{"compound": "pre-perovskite PbTiO3", "space_group": "I4/m", "system": "Bi-for-Pb substitution (Bi_{Pb})", "method": "r²SCAN with HSE06 band edges", "remark": "further charges may be stable", "(+1/0) level relative to the valence band maximum [eV]": 3.34, "(+1/0) level's depth below the conduction band minimum [eV]": 0.18}
{"compound": "NbMnP", "space_group": "Pnma", "system": "(100) face, top layer half a plane of P, then Mn", "method": "r²SCAN", "work function φ [eV]": 4.36}
{"compound": "ordered W0.75Mo0.25", "space_group": "P2/m", "system": "(011) face, top layer half a plane of Mo, then W", "method": "r²SCAN", "scalar surface stress ½ Tr f (positive if tensile) [N/m]": 3.3}
{"compound": "CaB2C2", "space_group": "I4/mcm", "system": "Al-for-C substitution (Al_{C}), defect formation energy minimized over growth conditions", "method": "r²SCAN with HSE06 band edges", "remark": "further charges may be stable", "defect formation energy at the valence band maximum (q = +3) [eV]": 3.52}
{"compound": "Sr2AgIrO6", "space_group": "P-1", "system": "(001) face, top layer O, then O and AgIrO, from the bulk band edges", "method": "r²SCAN", "CBM depth below vacuum [eV]": 5.73}
{"compound": "SrTiO3", "space_group": "P4mm", "system": "(100) face, top layer TiO2, then SrO, from the bulk band edges", "method": "r²SCAN", "CBM depth below vacuum [eV]": 4.15, "experiment": "SrTiO3 (Pm-3m): electron affinity 3.9 eV"}
{"compound": "β-SnB4O7", "system": "Sb-for-Sn substitution (Sb_{Sn}), defect formation energy minimized over growth conditions", "method": "r²SCAN with HSE06 band edges", "remark": "further charges may be stable", "formation energy (EF = Eg/2) [eV]": 1.46}
{"compound": "YTi2Al4", "space_group": "I4/mmm", "system": "(100) face, top layer 2 Al, then YTi2", "method": "r²SCAN", "work function φ [eV]": 4.43}
{"compound": "HfO2", "space_group": "Pca2_1", "system": "Pd-for-Hf substitution (Pd_{Hf})", "method": "HSE", "ZPL energy for electron capture by the -1 charge state [eV]": 3.31, "Franck–Condon relaxation energy on electron trapping by the -1 charge state [eV]": 1.20, "average phonon energy for electron capture in charge state -1 [meV]": 61, "HR factor S, lower limit (e⁻ capture, charge state -1)": 19.7, "classical electron capture barrier for charge state -1 [eV]": 0.93, "free-to-bound emission peak (radiative electron capture, initial q = -1) [eV]": 2.11}
{"compound": "tetragonal YTaO4", "space_group": "I4_1/a", "system": "F-for-O substitution (F_{O})", "method": "r²SCAN with HSE06 band edges", "unpaired-spin count for q = +1": 0.00, "unpaired-spin count for q = 0": 1, "unpaired-spin count for q = -1": 0.00}
{"compound": "BaSiN2", "space_group": "Cmce", "system": "(041) surface, ending in Ba over N and SiN", "method": "r²SCAN", "out-of-plane displacement of outer barium atoms (positive away from the slab centre) [Å]": -0.17}
{"compound": "SrGa2Al2O7", "space_group": "C2/c", "system": "disordered solid solution", "method": "r²SCAN", "volume [Å³/atom]": 13.7}
{"compound": "CuAu-ordered In0.5Al0.5As", "space_group": "P-4m2", "system": "electron trapped by its own lattice distortion", "method": "r²SCAN+rVV10", "remark": "no self-trapped carrier was found", "trapping energy [eV]": 0.00}
{"compound": "Sm(NH2SO3)3·2H2O", "space_group": "P-1", "system": "(01-1) surface, ending in O (out of HO) over H, H (out of HO) and O, from the bulk band edges", "method": "r²SCAN+rVV10", "remark": "4f levels left out", "ionization energy [eV]": 8.10}
{"compound": "anti-ThCr2Si2-type La2BiO2", "system": "Bi_La + La_Bi antisite pair, charge: 0", "method": "r²SCAN", "E_f (close antisite pair) [eV]": 7.67}
{"compound": "W(S0.889Se0.111)2", "space_group": "P6_3/mmc", "system": "disordered solid solution", "method": "HSE", "energy separation between the VBM and the lowest conduction band at the K point [eV]": 1.69}
{"compound": "α-quartz SiO2", "system": "F–Mg defect pair (F_{i}–Mg_{Si})", "method": "HSE", "remark": "Mg_Si–F_i(-3) may not be converged; Mg_Si–F_i can rearrange into a lower defect", "magnetic moment (q = -3) [Bohr magnetons]": 0}
{"compound": "zinc-blende GaSb", "system": "vacancy–Te defect pair (V_{Sb}–Te_{Sb})", "method": "HSE", "remark": "Te_Sb–v_Sb can rearrange into a lower defect; shallow levels aren't counted", "minimum stable charge [e]": -2}
{"compound": "GaMoF6", "space_group": "R-3", "system": "(0001) face, top layer half a plane of Ga, then 3 F, from the bulk band edges", "method": "r²SCAN+U", "CBM depth below vacuum [eV]": 3.19}
{"compound": "ZnSnF6", "space_group": "R-3", "system": "(01-12) face, top layer half a plane of F, then 2 F and ZnSn, from the bulk band edges", "method": "HSE", "ionization energy [eV]": 11.95}
{"compound": "monoclinic Ga2O3", "system": "C–C defect pair (C_{O}–C_{O})", "method": "r²SCAN", "metastable (+3/+2) level relative to the valence band maximum [eV]": 0.14, "metastable (+1/0) level relative to the valence band maximum [eV]": 2.08, "metastable (0/-1) level relative to the valence band maximum [eV]": 2.05}
{"compound": "Ca2(Se2O5)(SeO3)", "space_group": "P-1", "system": "H interstitial (H_{i})", "method": "r²SCAN with HSE06 band edges", "(+1/-1) level relative to the valence band maximum [eV]": 3.11, "(+1/-1) level's depth below the conduction band minimum [eV]": 1.81}
{"compound": "cubic In2O3", "system": "F–Ga defect pair (F_{i}–Ga_{In})", "method": "PBE0", "remark": "Ga_In–F_i can rearrange into a lower defect", "(0/-1) level relative to the valence band maximum [eV]": 1.58}
{"compound": "SrCF", "space_group": "C2/m", "system": "Sr vacancy (V_{Sr})", "method": "HSE", "remark": "further charges may be stable", "(+2/0) level relative to the valence band maximum [eV]": 2.77, "(+2/0) level's depth below the conduction band minimum [eV]": 2.25, "(0/-2) level relative to the valence band maximum [eV]": 3.90, "(0/-2) level's depth below the conduction band minimum [eV]": 1.12}